alpha-Al2O3, Pb_Al center, charge 0, spin 1/2, about C3 symmetry, nucleus: O with 3 Al at 1.81 to 1.94 Å and 1 Pb at 2.10 Å, 2.1 Å from the atom with the most spin, mean of 3 alike | DD-PBE0 on HSE06 geometries | Fermi contact hyperfine coupling a_iso of ¹⁷O -97.7 MHz | anisotropic ¹⁷O hyperfine coupling constant b (A∥ = a + 2b) -28.0 MHz | ¹⁷O quadrupole coupling constant 1.98 MHz | net unpaired spin inside the atomic Voronoi polyhedron 0.155 electrons
monoclinic HfO2 in #14, Ca_Hf-Sn_Hf, charge -1, spin 1/2, about C1 symmetry, nucleus: O with 1 O at 2.16 Å and 3 Hf at 2.16 to 2.18 Å, 2.16 Å from the atom with the most spin | HSE06 hybrid DFT (remark: this charge is never the stable one) | Fermi contact hyperfine coupling a_iso of ¹⁷O -70.1 MHz | anisotropic ¹⁷O hyperfine coupling constant b (A∥ = a + 2b) -79.7 MHz | ¹⁷O quadrupole coupling constant -7.61 MHz | EFG asymmetry parameter η 0.17 | net unpaired spin inside the atomic Voronoi polyhedron 0.488 electrons | s-orbital spin population in the atom's PAW sphere 0.012 electrons
MgO in Fm-3m, Hf on Mg's site, charge 0, spin 1, about C2h symmetry, nucleus: O with 5 Mg at 2.03 to 2.18 Å and 1 Hf at 2.21 Å, 2.21 Å from the atom with the most spin, mean of 2 alike | DD-PBE0 on HSE06 geometries | Fermi contact hyperfine coupling a_iso of ¹⁷O -6.48 MHz | anisotropic ¹⁷O hyperfine coupling constant b (A∥ = a + 2b) -2.51 MHz | ¹⁷O quadrupole coupling constant 0.59 MHz | net unpaired spin inside the atomic Voronoi polyhedron 0.088 electrons
monoclinic ZrO2 in P21/c, Pb on Zr's site, charge +1, spin 1/2, about C1 symmetry, nucleus: O with 2 Zr at 2.07 to 2.18 Å and 1 Pb at 2.11 Å, 3.03 Å from the atom with the most spin | DD-PBE0 on HSE06 geometries | Fermi contact hyperfine coupling a_iso of ¹⁷O -0.57 MHz | anisotropic ¹⁷O hyperfine coupling constant b (A∥ = a + 2b) -3.24 MHz | ¹⁷O quadrupole coupling constant -5.27 MHz | net unpaired spin inside the atomic Voronoi polyhedron 0.015 electrons
HfZrO4 in Pc, Mn on Hf's site, polar orthorhombic phase, Hf and Zr in alternate (001) planes, charge -2, spin 5/2, about C1 symmetry, nucleus: O with 2 Zr at 2.11 to 2.19 Å, 1 Mn at 2.17 Å and 1 Hf at 2.18 Å, 2.17 Å from the atom with the most spin | HSE06 hybrid DFT | Fermi contact hyperfine coupling a_iso of ¹⁷O -6.16 MHz | anisotropic ¹⁷O hyperfine coupling constant b (A∥ = a + 2b) -1.00 MHz | ¹⁷O quadrupole coupling constant -1.10 MHz | EFG asymmetry parameter η 0.43 | net unpaired spin inside the atomic Voronoi polyhedron 0.039 electrons | s-orbital spin population in the atom's PAW sphere 0.003 electrons
alpha-quartz GeO2 in #152, Al_Ge-N_O, charge +1, spin 1/2, about C1 symmetry, nucleus: O with 2 Ge at 1.72 to 1.75 Å, 3.0 Å from the atom with the most spin | HSE06 hybrid DFT | Fermi contact hyperfine coupling a_iso of ¹⁷O -3.85 MHz | anisotropic ¹⁷O hyperfine coupling constant b (A∥ = a + 2b) -2.49 MHz | ¹⁷O quadrupole coupling constant -8.15 MHz | EFG asymmetry parameter η 0.45 | net unpaired spin inside the atomic Voronoi polyhedron 0.013 electrons | s-orbital spin population in the atom's PAW sphere 0.001 electrons
quartz (SiO2) in #154, Ga_Si-S_O, charge 0, spin 1/2, about C1 symmetry, nucleus: O with 2 Si at 1.61 to 1.62 Å, 3.07 Å from the atom with the most spin | HSE06 hybrid DFT | Fermi contact hyperfine coupling a_iso of ¹⁷O -3.65 MHz | anisotropic ¹⁷O hyperfine coupling constant b (A∥ = a + 2b) -1.57 MHz | ¹⁷O quadrupole coupling constant -5.53 MHz | EFG asymmetry parameter η 0.15 | net unpaired spin inside the atomic Voronoi polyhedron 0.009 electrons | Np↑ − Np↓ in the atom's PAW sphere 0.006 electrons